DFT results

According to DFT (PBEsol), antipolar orthorhombic (Pbca) Hf<sub>0.5</sub>Zr<sub>0.5</sub>O<sub>2</sub> doped with 6.25 cat.% Si (in-plane lattice fixed to the polar phase's (111) plane at +3% biaxial strain, most stable orientation of this phase, one Hf<sub>15</sub>Zr<sub>15</sub>Si<sub>2</sub>O<sub>64</sub> special quasirandom structure) (remark: not checked against measurements) has a smallest pseudocubic lattice constant of 5.081 Å, a b<sub>pc</sub> (a<sub>pc</sub> ≤ b<sub>pc</sub> ≤ c<sub>pc</sub>) of 5.107 Å and a maximum pseudocubic lattice parameter of 5.270 Å.

At the RPBE ΔSCF on r²SCAN+rVV10 geometries level, a surface Ni atom (bonded to 4 Si, and to C of the adsorbate; level with the adsorbate-free surface's top heavy atom) beside reacted CF2 (split into CF (on Ni and Si) and F (on Si)) on clean NiSi(010) (Pnma setting, b the shortest axis) (at a coverage of 0.89/nm²) (remark: its lab check passed, but had no case like this; the thin slab distorts; the surface is metastable, as it has a lower form; its calibration, in a metal, may not carry over; other products may be lower) shows a Ni 2p3/2 core-level binding energy relative to E<sub>F</sub> (calibrated against one experimental peak) of 852.98 eV.

At the ωB97M-V//r²SCAN+rVV10 level, tetrakis(dimethylamido)hafnium adsorbed on a full inhibitor layer of methanesulfonic acid (bound by MeSO3H + OH* → CH3SO3* + H2O; 3.4 per nm²), less one molecule per cell, on amorphous SiO2 with 4.1 OH per nm² (1.45 nm² cell) (remark: not checked against measurements; one patch of a glass that a learned potential made; the slab has a lower form) shows a non-dissociative adsorption energy (negative if bound) of -0.93 eV.

According to DD-RSH-CAM, Ca on Si's site in alpha-Si3N4 in P31c (on the 6c site with 4 N neighbours at a mean 1.74 Å) has a full width at half maximum of the emission band at 300 K for electron capture at charge -1 of 0.75 eV.

According to DFT (r2SCAN), an O atom (bonded to 2 In, 1 Ga and 1 Zn; 3.70 Å from the defect) at interstitial H (charge -1; as H on metal; nearest metals Zn at 1.7 Å, In at 1.9 Å, Zn at 2.3 Å, In at 2.7 Å and In at 3.3 Å) in amorphous InGaZnO_x (In/Ga/Zn molar ratio 3/1/1) (remark: such values missed their lab check; a learned potential made the glass; usually not the lowest form at this charge; includes a lasting rearrangement of the glass) has a C_Q (e²qQ/h) of ¹⁷O of 2.62 MHz and an EFG asymmetry parameter η of 0.71.

According to ωB97X-D3(BJ), gaseous SiCl(NH3) (name: amminechlorosilicon) has a zero-point vibrational energy of 1.098 eV, a smallest harmonic wavenumber of 128 cm⁻¹ and a highest harmonic vibrational frequency of 3606 cm⁻¹.

At the binary-encounter-Bethe (BEB) theory on Hartree-Fock orbitals with an ωB97M-V threshold level, gaseous SiO(OH)2 (name: dihydroxooxosilicon) (remark: not checked against measurements) shows a total electron ionization (EI) cross-section maximum of 7.38 Å² and an electron ionization (EI) cross-section peak energy of 92 eV.

According to DFT (r2SCAN), a stack of HfO2/SiO2 on Si(001) (model 2) (interface 3, the second interface of SiO2 with HfO2) (remark: one small model of the interface; the same calculation in HSE06 missed its lab check) has a VB offset (positive when the VBM of a-SiO<sub>2</sub> lies above that of a-HfO<sub>2</sub>) of -0.74 eV and a conduction band offset, E<sub>C</sub>(a-HfO<sub>2</sub>) − E<sub>C</sub>(a-SiO<sub>2</sub>) of -1.18 eV.

According to ωB97M-V//ωB97X-D3(BJ), the gas-phase EI fragmentation pathway CoCl<sub>2</sub> + e⁻ → CoCl + Cl⁺ + 2e⁻ (remark: not checked against measurements) has a thermochemical onset at 0 K of 17.15 eV.

According to PBE0-D3(BJ) on r²SCAN+rVV10 geometries, the reaction Si-C + HF → Si-F + H-C of one molecule with one Si-C bond in amorphous SiBCN with 8% H (modelled as Si28B24N54C8H10) (at one 1.82 Å bond picked for a low transition state, with the attacked Si bonded to 3 N and 1 C, and the leaving C to 1 B and 2 Si at angles of 106° and 133° to the bond) (remark: barely checked against measurements; the glass is a bond-switching model; other bonds change too; this glass's gap and easiest reactions may be those of defects; probably about 0.2 eV too low, to judge by coupled cluster on molecules; the attacked bond doesn't fully break; counted from a lower form of the glass) has a ΔE‡ (relative to the separated gas molecule and glass) of -0.40 eV.

According to ωB97M-V//ωB97X-D3(BJ), the gas-phase dissociation Se(NH2)(NEtMe)⁻ (in loosely held pieces) → Se(NEtMe) + NH2⁻ (remark: not checked against measurements; the ion is at best metastable) has a fragmentation energy at 0 K of 1.43 eV.

According to HSE06-D3(BJ)//r²SCAN+rVV10, the reaction SiH3CH3(g) → SiH2CH3* + H* (dissociative adsorption) at facing atoms of two dimer rows (bare Si and bare Si) on clean Si(001)-2×1 (2.36 nm² cell) (remark: not checked against measurements) has a ΔE<sub>ads</sub> before reaction (negative if bound) of -0.74 eV.

At the ωB97M-V//ωB97X-D3(BJ) level, gaseous InMe3(thf) (name: trimethyl(tetrahydrofuran)indium) shows a cation relaxation energy (E<sub>relaxed</sub> − E<sub>neutral</sub> geometry) of -1.17 eV.

At the r²SCAN with HSE06 band edges level, a substitutional As impurity at the P site in GaP shows a sole stable charge state of 0.00 e.

At the HSE06 on r²SCAN geometries level, an O atom (bonded to 3 In and 1 Zn; 3.02 Å from the defect) at interstitial H (charge -1; as a hydroxyl; nearest metals In at 2.6 Å, In at 2.7 Å, In at 2.7 Å, Zn at 2.9 Å and Zn at 3.1 Å) in amorphous In-Zn-O with In:Zn = 1:1 (remark: such values missed their lab check; a learned potential made the glass; metals trap two of the electrons, and in HSE06 such forms are almost never as stable as charge +1; includes a lasting rearrangement of the glass) shows a C_Q (e²qQ/h) of ¹⁷O of -2.03 MHz.

According to r²SCAN-D4//ωB97X-D3(BJ), the gas-phase dissociative electron attachment e⁻ + MoEtCl3 → MoCl3⁻ + C2H5 (remark: not checked against measurements) has a thermochemical onset at 0 K of -0.11 eV.

At the RPBE//rev-vdW-DF2 level, the H-transfer step from adsorbed Rh(CH<sub>2</sub>CHCH<sub>2</sub>) to the Rh(211) surface, Rh(CH<sub>2</sub>CHCH<sub>2</sub>)* → Rh(CH<sub>2</sub>CHCH)* + H* shows a transition-state energy relative to the adsorbed reactant of 0.44 eV.

At the DFT-LDA level, wz-Al<sub>0.67</sub>Sc<sub>0.33</sub>N with a cation-site La concentration of 16.7% ((0001) film, biaxial strain ε = +2%, one quasi-random cation arrangement in an Al<sub>24</sub>Sc<sub>16</sub>La<sub>8</sub>N<sub>48</sub> cell) (remark: not checked against measurements) shows an open-circuit longitudinal sound velocity along the c axis of 7.05 km s⁻¹.

According to DFT (r2SCAN), Si substituting for Mo at the coincidence interface of tetragonal MoSi2(110) with Si-terminated 3C-SiC(111) (interface supercell with 4:9 surface cells, twist 0.1°, SiC strain components -2% and -2.3%, 1 antisite atom per 0.71 nm²) (remark: not checked against measurements; an idealized interface, with no sites tried inside the SiC) has an energy change on moving the solute from a substitutional site in bulk MoSi<sub>2</sub> to the most stable segregation site of -3.78 eV.

According to rev-vdW-DF2, W(CH<sub>3</sub>)F<sub>5</sub> adsorbed on the W (110) facet (remark: this method missed its lab check; some starts fell apart, so it may be short-lived) has a formation energy referenced to solid W and gas-phase CH<sub>4</sub>, HF and H<sub>2</sub> of -3.36 eV.

According to RPBE, a single Co adatom on Co(0001) with 25% of the surface-layer atoms replaced by Si (remark: the same calculation in r2SCAN+rVV10 missed its lab check on metal adatoms; the added element's arrangement is assumed) has an energy change on adsorbing an isolated atom on the surface (negative if bound) of -3.131 eV.

At the r²SCAN-D4//ωB97X-D3(BJ) level, gaseous Mo(C2H4)(CO)5 (name: pentacarbonyl(ethylene)molybdenum) (remark: not checked against measurements) shows a first vertical ionization energy of 8.20 eV, an adiabatic ionization potential of 8.03 eV, an adiabatic electron affinity (anion is a weakly bound complex of fragments) of 1.03 eV and a vertical electron detachment energy of the weakly bound anionic fragment complex of 2.21 eV.

According to hybrid DFT (HSE06), oxygen interstitial defect in amorphous In-Ga-Zn oxide of metal composition In:Ga:Zn = 1:2:1 (at a site where it rests at charge 0 as a peroxide ion, with O bonded to Ga at 1.93 Å, Zn at 2.11 Å, and O bonded to Ga at 1.93 Å, In at 2.23 Å) (remark: a learned potential made the glass; not checked against measurements, and a related check on crystals missed; one site in one model) has a (0/2-) CTL above the VBM of 1.60 eV.

At the r²SCAN + SOC level, Ag<sub>5</sub>Sr in P6/mmm, #191 (after r2SCAN structural relaxation) shows a ballistic conductance per unit area across the (0001) plane of 0.758 ×10¹⁵ S/m², a ballistic conductance per unit area across the (10-10) plane of 0.521 ×10¹⁵ S/m², a ballistic conductance per unit area across the (11-20) plane of 0.535 ×10¹⁵ S/m² and a ballistic conductance per unit area across the (10-11) plane of 0.696 ×10¹⁵ S/m².

According to RPBE//r²SCAN+rVV10, the reaction Mo(NMe2)4 → C8H23MoN4* + H* (by C-H scission; Mo(NMe2)4 = tetrakis(dimethylamido)molybdenum) on bare platinum(111) (surface cell area 1.07 nm²) (remark: r2SCAN+rVV10 missed its lab check on barriers; its electronic state is in doubt) has a transition-state energy referenced to the reactants at infinite separation of 0.79 eV.

At the r²SCAN+rVV10//rev-vdW-DF2 level, surface decomposition of CH<sub>3</sub>CH<sub>2</sub>CH<sub>2</sub>* to CH<sub>3</sub>CH<sub>2</sub>CH* + H* on the Al termination of RuAl(100) (remark: not checked against measurements) shows an energy change of the surface reaction, each species adsorbed on its own of 1.06 eV.

According to HSE06 on r²SCAN+rVV10 geometries, t-ZrO<sub>2</sub>:Bi (P42/nmc) with 12.5% Bi on the cation sublattice and 3.12% charge-compensating V_O on the O sublattice (σ = 0, single SQS configuration, Zr<sub>28</sub>Bi<sub>4</sub>O<sub>62</sub>) (remark: not checked against measurements) has a ΔE<sub>HOMO</sub> relative to the polar Pca2_1 phase, aligned at the anions of -0.27 eV and a ΔE<sub>CBM</sub> vs polar Pca21 phase (anion alignment) of 0.51 eV.

According to DFT (r2SCAN), an O atom (bonded to 1 Ga and 3 Zn; 3.66 Å from the defect) at interstitial H (charge +1; as a hydroxyl; nearest metals Zn at 2.2 Å, Zn at 2.4 Å, Ga at 2.4 Å, Zn at 2.5 Å and Zn at 2.5 Å) in amorphous InGaZnO_x (In/Ga/Zn molar ratio 1/3/2) (remark: such values missed their lab check; a learned potential made the glass) has a C_Q (e²qQ/h) of ¹⁷O of -3.13 MHz and an EFG asymmetry parameter η of 0.44.

According to DFT (r2SCAN), La on Mo's site in a stack of amorphous SiO2 between Mo(110) electrodes with 1.8 more O per nm² (1.6 Å from the electrode's outer plane at interface 1, at a site bonded to 6 Mo + 2 O, 8.9×10¹³ per cm²) (remark: one site in one model; the defect moves or rebonds away from this site; includes a wider rearrangement of the stack; not checked against measurements) has a formation energy at the electrode's Fermi level (against double hcp La and bcc Mo) of -2.05 eV.

According to r²SCAN-D4//ωB97X-D3(BJ), the reactant complex of the gas-phase ligand exchange Rh(acac)(cod) + BH3 → RhH(cod) + BH2OC(CH3)(CHC(CH3)(O)) (singlet; acac: acetylacetonate, cod: 1,5-cyclooctadiene) (remark: not checked against measurements) has a ΔH_298 with respect to the isolated reactants of -75.4 kJ mol⁻¹.

At the LAK level, V_O in TiN(001)/a-ZrO<sub>2</sub>/TiN(001) with 5.2×10¹⁴ cm⁻² extra O (at interface 1, 1.9 Å away from the last atomic plane of the electrode, bonded to 1×Ti and 2×Zr, 8.6×10¹³ cm⁻²) (remark: one site in one model; only metastable here; includes a wider rearrangement of the stack; not checked against measurements) shows a formation energy with E<sub>F</sub> at the electrode Fermi level, relative to O<sub>2</sub> molecules of 5.70 eV, an electrode scavenging energy for this O, substituting an interior N that is pushed to or towards the interface, negative if favorable of 5.74 eV, an energy cost of moving oxygen from this site into an existing nitrogen vacancy in the electrode (negative when favourable) of 1.08 eV and a relocation energy of oxygen from this site to the nearest interface (negative if favorable) of 4.72 eV.

According to CCSD(T)//PBE0-D3(BJ), the gas-phase reaction GeCl2(NH3) → GeCl2 + NH3 (remark: not checked against measurements) has a bond dissociation enthalpy at 298 K of 80.4 kJ mol⁻¹.